{"formula": "hexagonal AuSn(10-10)/monoclinic MgMoO4(110)", "xc": "r2SCAN+rVV10", "remark": "this method failed a lab check: work of separation", "W_sep [J/m2]": 0.30}
{"formula": "hexagonal AuSn(10-11)/tetragonal NaMgAs(001)", "xc": "r2SCAN+rVV10", "remark": "this method failed a lab check: work of separation", "W_sep [J/m2]": 1.06}
{"formula": "Ag(111) on Pt2Si(101) (ThH2 structure)", "xc": "r2SCAN+rVV10", "W_sep [J/m2]": 2.27, "min(W_sep, 2γ_metal) [J/m2]": 2.27, "contact angle [°]": 34, "interfacial distance [Å]": 2.24}
{"formula": "Ta(110) on B-ended Ta2B(001) (CuAl2 structure)", "xc": "r2SCAN+rVV10", "W_sep [J/m2]": 5.44, "min(W_sep, 2γ_metal) [J/m2]": 5.44, "contact angle [°]": 26, "interfacial distance [Å]": 1.53}
{"formula": "Pmc21 ScAlN2(110) [wurtzite (10-10)] on F-43m BeTe(110)", "xc": "r2SCAN+rVV10", "W_sep [J/m2]": 1.25, "shortest interatomic distance across the interface [Å]": 1.59, "interface dipole [eV]": -2.55}
{"formula": "cubic SrTiO3(100)/cubic MgO(100)", "xc": "r2SCAN+rVV10", "W_sep [J/m2]": 0.75, "shortest interatomic distance across the interface [Å]": 1.93, "interface dipole [eV]": 0.41}
{"formula": "cubic LaH2(111)/orthorhombic BeSiN2(010)", "xc": "r2SCAN+rVV10", "remark": "this method failed a lab check: work of separation", "W_sep [J/m2]": 2.16}
{"formula": "I4/mmm Mn3Ga(001) on F-43m ZnTe(100)", "xc": "r2SCAN+rVV10", "remark": "this method failed a lab check: work of separation", "W_sep [J/m2]": 1.69}
{"formula": "hexagonal Sc5Ge3(10-10)/rhombohedral LaCuO2(01-12)", "xc": "r2SCAN+rVV10", "remark": "this method failed a lab check: work of separation", "W_sep [J/m2]": 2.23}
{"formula": "trigonal Ti2O(10-10)/orthorhombic SrSi6N8(100)", "xc": "r2SCAN+rVV10", "remark": "this method failed a lab check: work of separation", "W_sep [J/m2]": 4.51}
{"formula": "P4/mmm CoPt(001) on P4/nmm WO3(001)", "xc": "r2SCAN+rVV10", "remark": "this method failed a lab check: work of separation", "W_sep [J/m2]": 1.60}
{"formula": "F-43m HoNiSb(110) on Pnma GeSe(001)", "xc": "r2SCAN+rVV10", "W_sep [J/m2]": 1.33, "shortest interatomic distance across the interface [Å]": 2.29, "interface dipole [eV]": -1.06}
{"formula": "cubic CoAl2O4(100)/monoclinic Ca3WO6(001)", "xc": "r2SCAN+rVV10", "W_sep [J/m2]": 3.12, "shortest interatomic distance across the interface [Å]": 1.72, "interface dipole [eV]": 2.36}
{"formula": "P-6m2 NbN(10-11) on Fdd2 Ba3P4(010)", "xc": "r2SCAN+rVV10", "remark": "this method failed a lab check: work of separation", "W_sep [J/m2]": 2.23}
{"formula": "CoAl(110) on Ta2C(01−12) (anti-CdI2 structure)", "xc": "r2SCAN+rVV10", "W_sep [J/m2]": 3.47, "min(W_sep, 2γ_metal) [J/m2]": 3.47, "contact angle [°]": 73, "interfacial distance [Å]": 1.96}
{"formula": "cubic Xe(111)/hexagonal BN(0001)", "xc": "r2SCAN+rVV10", "W_sep [J/m2]": 0.19, "shortest interatomic distance across the interface [Å]": 3.95, "interface dipole [eV]": 0.06}